* BP (space group F-43m) doped with Sn to 2.7×10²¹ cm⁻³ (6.25% substitution of B), neutral dopants in a periodic supercell, undoped r2SCAN lattice parameters, without SOC: LAK on r²SCAN geometries (remark: the same calculation in HSE06 missed its lab check) m*_opt (electrons) 0.453 m0, unscreened free-carrier plasma energy 2.86 eV
* BAs (F-43m) with S on 6.25% of the As sites (2.3×10²¹ cm⁻³), periodic array of neutral dopants, at the undoped r2SCAN lattice, no spin-orbit coupling: TASK on r²SCAN geometries (remark: the same calculation in HSE06 missed its lab check) m*_opt (electrons) 0.400 m0, unscreened free-carrier plasma energy 2.81 eV
* aluminum-doped cubic ZnS (space group F-43m), 6.25% Zn-site substitution, 1.6×10²¹ cm⁻³, neutral dopants in a periodic supercell, undoped r2SCAN lattice parameters, without SOC: LAK on r²SCAN geometries (remark: the same calculation in HSE06 missed its lab check; the sampled k-points may miss some valleys) m*_opt (electrons) 0.537 m0, unscreened free-carrier plasma energy 2.03 eV
* MgZnO2 (Pmc21) with Ce on 6.25% of the Mg sites (1.3×10²¹ cm⁻³), ordered alloy, periodic array of neutral dopants, at the undoped r2SCAN lattice, no spin-orbit coupling: TASK on r²SCAN geometries (remark: the same calculation in HSE06 missed its lab check; the mass is rough, as the band is strongly mixed) m*_opt (electrons) 0.601 m0, unscreened free-carrier plasma energy 1.74 eV